Calculations on AgV₂Sb₃ [P-4m2] (same cell size and shape as AgHf₂Sb₃) with PBEsol yield a mean nearest-neighbour (NN) spacing of 2.899 Å and a mean V-site bond distance (CN = 9) of 2.985 Å.
Calculations on Pb₂BiTaO₆ [Amm2] (shear strain of +2.25% between the [001] and [100] directions) with r²SCAN yield a mean nearest-neighbour (NN) spacing of 2.067 Å, a shortest Bi nearest-neighbour distance of 2.263 Å and a maximum first-shell bond length around bismuth of 2.407 Å.
With PBEsol, we obtain for Zn₃Al₂Ge₃N₈ [Cmm2] (+2.25% (001) biaxial strain, out-of-plane dimension fixed) a mean nearest-neighbour (NN) spacing of 1.884 Å, a shortest Al nearest-neighbour distance of 1.818 Å and a maximum first-shell bond length around aluminum of 2.035 Å.
Calculations on Cs₂PdI₆ [I4/mmm] (+1% (001) biaxial strain, out-of-plane dimension fixed) with PBEsol yield a mean nearest-neighbour (NN) spacing of 2.975 Å, a shortest I nearest-neighbour distance of 2.632 Å and a maximum first-shell bond length around iodine of 3.038 Å.
With PBE+D3(BJ), we obtain for BiVSe4 [P-6m2] (+4.5% shear strain between [11-20] and [0001]) a mean nearest-neighbour (NN) spacing of 2.712 Å, a shortest Bi nearest-neighbour distance of 2.883 Å and a maximum first-shell bond length around bismuth of 2.884 Å.
Calculations on HfMoFe₂Sb₂ [R3m] (+1.5% (0001) biaxial strain, out-of-plane dimension fixed) with PBEsol yield a mean nearest-neighbour (NN) spacing of 2.489 Å, a shortest Hf nearest-neighbour distance of 2.635 Å and a maximum first-shell bond length around hafnium of 3.004 Å.
Calculations on HfSiC₂ [P6₃mc] (uniaxial ε_[11-20] = +3%, ε⊥ = 0) with PBEsol yield a mean nearest-neighbour (NN) spacing of 1.953 Å, a shortest Si nearest-neighbour distance of 1.862 Å and a maximum first-shell bond length around silicon of 2.043 Å.
Calculations on cobalt triantimonide (CoSb₃) [Im-3] (uniaxial ε_[111] = +1.5%, ε⊥ = 0) with r²SCAN yield a mean nearest-neighbour (NN) spacing of 2.533 Å, a shortest Sb nearest-neighbour distance of 2.531 Å and a maximum first-shell bond length around antimony of 2.547 Å.
Calculations on Sc₂InGaO₆ [R3] (+1.5% (0001) biaxial strain, out-of-plane dimension fixed) with PBE yield a mean nearest-neighbour (NN) spacing of 2.061 Å, a shortest Sc nearest-neighbour distance of 2.085 Å and a maximum first-shell bond length around scandium of 2.223 Å.
Calculations on FeNi [P4/mmm] (same cell size and shape as FePd) with PBEsol yield a mean nearest-neighbour (NN) spacing of 2.643 Å and a mean Ni-site bond distance (CN = 12) of 2.650 Å.
With PBEsol, we obtain for Au₃Cu₃Sn₂ [Amm2] (shear strain of +1.5% between the [010] and [100] directions) a mean nearest-neighbour (NN) spacing of 2.659 Å, a shortest Sn nearest-neighbour distance of 2.719 Å and a maximum first-shell bond length around tin of 3.087 Å.
With rev-vdW-DF2, we obtain for manganese(II) bromide (MnBr₂) [C2/m] (shear strain of +3% between the [010] and [001] directions) a mean nearest-neighbour (NN) spacing of 2.668 Å, a shortest Mn nearest-neighbour distance of 2.668 Å and a maximum first-shell bond length around manganese of 2.684 Å.
With PBE, we obtain for Ga3Al4PAs6 [Cm] (+2% biaxial strain in the (100) plane, other dimensions held) a mean nearest-neighbour (NN) spacing of 2.479 Å, a shortest As nearest-neighbour distance of 2.488 Å and a maximum first-shell bond length around arsenic of 2.532 Å.
With PBE+D3(BJ), we obtain for SnSeTe [P3m1] (-2.25% uniaxial strain along [1-100], other dimensions held) a mean nearest-neighbour (NN) spacing of 2.856 Å, a shortest Te nearest-neighbour distance of 2.942 Å and a maximum first-shell bond length around tellurium of 3.221 Å.
Calculations on NaLaHf₂O₆ [Amm2] (same cell size and shape as NaLaPb₂O₆) with PBEsol yield a mean nearest-neighbour (NN) spacing of 2.150 Å and a mean Hf-site bond distance (CN = 6) of 2.130 Å.
Calculations on Hg₆SSe₅ [P3m1] (same cell size and shape as Cd₆SSe₅) with PBE yield a mean nearest-neighbour (NN) spacing of 2.648 Å and a mean Hg-site bond distance (CN = 4) of 2.660 Å.
Calculations on indium monotelluride (InTe) [P6₃/mmc] (same cell size and shape as InSe) with PBE+D3(BJ) yield a mean nearest-neighbour (NN) spacing of 2.724 Å and a mean Te-site bond distance (CN = 3) of 2.770 Å.
With PBE, we obtain for Hf₄Ru₂BN [P-3m1] (same cell size and shape as Hf₄Mo₂BN) a mean nearest-neighbour (NN) spacing of 2.480 Å and a mean Ru-site bond distance (CN = 12) of 3.015 Å.
With PBEsol, we obtain for Co3Cu [P-3m1] (+1.5% biaxial strain in the (11-20) plane, other dimensions held) a mean nearest-neighbour (NN) spacing of 2.439 Å, a shortest Co nearest-neighbour distance of 2.425 Å and a maximum first-shell bond length around cobalt of 2.567 Å.
With PBEsol, we obtain for TiNbN₂ [P-6m2] (uniaxial ε_[0001] = +3%, ε⊥ = 0) a mean nearest-neighbour (NN) spacing of 2.169 Å, a shortest Nb nearest-neighbour distance of 2.189 Å and a maximum first-shell bond length around niobium of 2.189 Å.
Calculations on InGaAlSb₃ [P3m1] (-3.6% (0001) biaxial strain, out-of-plane dimension fixed) with PBEsol yield a mean nearest-neighbour (NN) spacing of 2.626 Å, a shortest Ga nearest-neighbour distance of 2.610 Å and a maximum first-shell bond length around gallium of 2.612 Å.
Calculations on Al3SbAs2 [P3m1] with PBEsol (remark: doubtful) yield a mean nearest-neighbour (NN) spacing of 2.493 Å and a cell parameter along the c axis of 10.14 Å.
Calculations on Sn₂SSe₂Te [P3m1] (+2% (0001) biaxial strain, out-of-plane dimension fixed) with PBE+D3(BJ) yield a mean nearest-neighbour (NN) spacing of 2.762 Å, a shortest S nearest-neighbour distance of 2.674 Å and a maximum first-shell bond length around sulfur of 2.674 Å.
With PBEsol, we obtain for a two-dimensional (2D) nanosheet of BiSbTe₃ (under an in-plane biaxial strain of +3%) a mean nearest-neighbour (NN) spacing of 3.062 Å, a thickness t measured between outermost atomic centres of 7.192 Å, a shortest Bi nearest-neighbour distance of 3.059 Å and a maximum first-shell bond length around bismuth of 3.239 Å.
With PBE+D3(BJ), we obtain for 1T-PtSe2 [P-3m1] (+1.5% shear strain between [1-100] and [0001]) a mean nearest-neighbour (NN) spacing of 2.524 Å, a shortest Pt nearest-neighbour distance of 2.524 Å and a maximum first-shell bond length around platinum of 2.529 Å.
With PBEsol, we obtain for K₂BiNbO₆ [P4/mmm] (same cell size and shape as K₂TaNbO₆) a mean nearest-neighbour (NN) spacing of 2.131 Å and a mean Bi-site bond distance (CN = 6) of 2.018 Å.
Calculations on ordered Sn₀.₂₅Si₀.₇₅ [P-3m1] (-1.5% (10-10) biaxial strain, out-of-plane dimension fixed) with PBEsol yield a mean nearest-neighbour (NN) spacing of 2.389 Å, a shortest Si nearest-neighbour distance of 2.330 Å and a maximum first-shell bond length around silicon of 2.564 Å.
Calculations on SnGeSiN₄ [Pm] (uniaxial ε_[100] = +1%, ε⊥ = 0) with PBEsol yield a mean nearest-neighbour (NN) spacing of 1.831 Å, a shortest Ge nearest-neighbour distance of 1.811 Å and a maximum first-shell bond length around germanium of 1.890 Å.
Calculations on NbWO₅ [I4mm] (same cell size and shape as TiWO₅) with r²SCAN yield a mean nearest-neighbour (NN) spacing of 1.836 Å and a mean Nb-site bond distance (CN = 5) of 1.893 Å.
Calculations on Ag₅In₃Sb₄ [Pmm2] (+1.6% (001) biaxial strain, out-of-plane dimension fixed) with PBEsol yield a mean nearest-neighbour (NN) spacing of 2.960 Å, a shortest Ag nearest-neighbour distance of 2.881 Å and a maximum first-shell bond length around silver of 3.452 Å.
Calculations on CsBa₂ [P6₃/mmc] (same cell size and shape as CsK₂) with LDA (remark: doubtful) yield a mean nearest-neighbour (NN) spacing of 4.506 Å and a mean Ba-site bond distance (CN = 6) of 4.298 Å.
With PBE, we obtain for TiSi2O6 [C222] (+3% shear strain between [001] and [100]) a mean nearest-neighbour (NN) spacing of 1.658 Å, a shortest Ti nearest-neighbour distance of 1.813 Å and a maximum first-shell bond length around titanium of 1.821 Å.